Calculations on GaScSi₂O₇ (#5) with MS2 (remark: doubtful: it includes the strain energy of another functional's geometry) yield a mixing enthalpy with respect to C2/m Sc₂Si₂O₇ and C2/m Ga₂Si₂O₇ of 3.294 meV atom⁻¹.